First-principles data

Within transition-state theory on r²SCAN+rVV10, the reaction O-H* + Ru(EtCp)2 → O-Ru(EtCp)* + EtCpH (Ru(EtCp)2 = bis(ethylcyclopentadienyl)ruthenium) at a full inhibitor layer of benzotriazole (bound by benzotriazole + OH* → C6H4N3* + H2O; 2.1 per nm²) on non-crystalline SiO$_2$ with 4.1 surface OH groups per square nanometer (supercell area 1.45 nm², p$_{gas}$ = 10 Pa) (remark: not checked against measurements; one patch of a glass that a learned potential made; the separated products may be too high; the slab has a lower form; with estimated vibrations) is found to have an Arrhenius desorption energy E$_{des}$ of the gaseous product, T = 250 °C of 1.00 eV, a log10 of the product desorption prefactor in s⁻¹ (250 °C) of 17.7 and a common logarithm of k$_{des}$ in s⁻¹ for the volatile product at 250 °C of 8.1.